Computed values

We ran HSE06 on r²SCAN geometries on an In atom (bonded to 6 O at 2.09 to 2.45 Å) in amorphous mixed oxide of indium, gallium and zinc in the atomic proportions 2:3:1 (undefected host, quenched structure no. 5) (remark: such values missed their lab check, which had only other elements; a learned potential made the glass) and found that its ¹¹⁵In quadrupole coupling C_Q (eQV_zz/h) is 282 MHz.
We ran ωB97M-V//ωB97X-D3(BJ) on gaseous Se(NH2)(NHtBu) (name: amido(tert-butylamido)selenium) and found that its Se 4p AO contribution to the ionized MO (vertical ionization) is 85 %, its N 2p AO contribution to the ionized MO (vertical ionization) is 7 % and its root-mean-square orbital radius r_rms of the electron removed by vertical ionization is 1.6 Å.
When single-layer h-BN (no substrate) with Mg_B next to V_N is calculated with HSE (remark: depends on the cell's size; a lower bound, as the guest's own compounds aren't counted; not checked against measurements), the E_f(q = 0), B-rich, μ_Mg = μ(hcp Mg) is 5.52 eV and the E_f(q = 0), N-rich, μ_Mg = μ(hcp Mg) is 5.52 eV.
When an additional iridium atom in the amorphous Y2Si2O7 matrix (defect charge 0, energetically preferred site of each cell, arithmetic mean over cells) is calculated with r²SCAN (remark: not checked against measurements; a learned potential made the glass; the glass settled further in some cells), the E_sol vs. bulk Ir is 3.95 eV and the E_sol vs. isolated Ir atom is -3.15 eV.
When Mg on Al's site next to a vacancy of O in α-Al2O3 (R-3c) (net spin 1 μB at charge 0 and 0 μB at charge -1) is calculated with HSE (remark: such values missed their lab check), the relaxation energy in charge state 0, from the equilibrium geometry of charge state -1 is 1.64 eV, the Huang–Rhys factor S for relaxation in charge state 0 from the geometry of charge state -1 is 25, the effective phonon energy ħΩ in charge state 0, along the 0/-1 configuration coordinate is 58 meV, the relaxation energy in charge state -1, from the equilibrium geometry of charge state 0 is 1.59 eV, the Huang–Rhys factor S for relaxation in charge state -1 from the geometry of charge state 0 is 24 and the effective phonon energy ħΩ in charge state -1, along the 0/-1 configuration coordinate is 58 meV.
We ran rev-vdW-DF2 on CO* on Al/Cu-terminated η2-CuAl(001) (b < c < a) (slab area 1.23 × 10⁻¹⁴ cm² per cell) and found that its work function at a coverage of 8.1 per nm² is 4.73 eV, its adsorbate Bader charge, averaged over the adlayer, at 8.1 adsorbates/nm² is -0.36 e, its work function at a coverage of 9.7 per nm² is 4.94 eV, its adsorbate Bader charge, averaged over the adlayer, at 9.7 adsorbates/nm² is -0.41 e, its work function at a coverage of 12.2 per nm² is 5.28 eV and its adsorbate Bader charge, averaged over the adlayer, at 12.2 adsorbates/nm² is -0.39 e.
When an O atom (bonded to 1 In and 2 Ga; to 2 In and 2 Ga without the defect; 3.00 Å from the defect) at interstitial H (charge -1; as H on metal; nearest metals Zn at 1.6 Å, Ga at 1.8 Å, In at 3.1 Å, In at 3.3 Å and In at 3.3 Å) in amorphous In-Ga-Zn oxide (In:Ga:Zn = 3:1:1) is calculated with HSE06 on r²SCAN geometries (remark: such values missed their lab check; a learned potential made the glass; usually not the lowest form at this charge), the ¹⁷O QCC (C_Q) is 5.75 MHz.
We ran HSE06 ΔSCF on r²SCAN+rVV10 geometries on a C atom (bonded to O and 2 C; one of 2 alike) of intact adsorbed acetylacetone (enol) on fluorinated anatase TiO2(101), with 5.2 terminal F and 5.2 bridging F per nm² (coverage 0.86 per nm²) (remark: not checked against measurements; a bond of the surface opens) and found that its C 1s CLS relative to the C bonded to O and 2 C in gas-phase acetylacetone (Hacac), with C–O bond 1.25 Å and C–C bonds 1.43 to 1.50 Å is 1.41 eV.
We ran r²SCAN ΔSCF on r²SCAN+rVV10 geometries on a surface Zn atom (bonded to 4 O; 1.3 Å below the adsorbate-free surface's top heavy atom) beside the adsorbed product of the step O-H* + Sn(OMe)4 → O-Sn(OMe)3* + MeOH on hydroxylated wurtzite ZnO(0001) (5.6 bridging OH/nm²) (areal coverage of 0.92 per square nanometer) (remark: its lab check passed, but had no case like this; the slab has an unscreened polarization field; the slab's own field lowers the top's lines by roughly 0.2 eV against the substrate's; its calibration, in a metal, may not carry over; the product may have lower forms) and found that its Zn 2p3/2 binding energy (referenced to the vacuum level of the adsorbate-free surface, calibrated to one measured line) is 1024.76 eV.
We ran optB88-vdW//rev-vdW-DF2 on the reaction MoCp(CO)2(NO)* → MoCp(CO)(NO)* + CO* on Mo(110) precovered with 6.8 O per nm² (slab area 1.75 × 10⁻¹⁴ cm² per cell) (remark: the same calculation in rev-vdW-DF2 missed its lab check on clean surfaces' barriers; an adsorbed state may be short-lived; the barrier may be too high, as the path starts above the reactants' lowest state) and found that its transition-state energy relative to the adsorbed reactant is 0.94 eV.
We ran transition-state theory with Eckart tunneling on ωB97M-V//ωB97X-D3(BJ) on the metathesis reaction SiH3N(CH3)2 + SnCl4 → SiH2ClN(CH3)2 + SnHCl3 in the gas phase (remark: not checked against measurements) and found that its log10 of the per-collision reaction probability at 100 °C in the high-pressure limit is -18.1, its log10 of the per-collision reaction probability at 200 °C in the high-pressure limit is -15.5, its log10 of the per-collision reaction probability at 300 °C in the high-pressure limit is -13.8 and its log10 of the per-collision reaction probability at 400 °C in the high-pressure limit is -12.6.
We ran HSE06 on r²SCAN geometries on an O atom (bonded to 2 In and 1 Zn; 3.47 Å from the defect) at interstitial H (charge -1; as a hydroxyl; nearest metals Ga at 2.3 Å, In at 2.3 Å, In at 2.6 Å, In at 2.9 Å and Ga at 2.9 Å) in amorphous In-Ga-Zn oxide (In:Ga:Zn = 3:2:1) (remark: such values missed their lab check; a learned potential made the glass; it may ionize in a larger cell; metals trap two of the electrons, and in HSE06 such forms are almost never as stable as charge +1) and found that its ¹⁷O QCC (C_Q) is 4.38 MHz.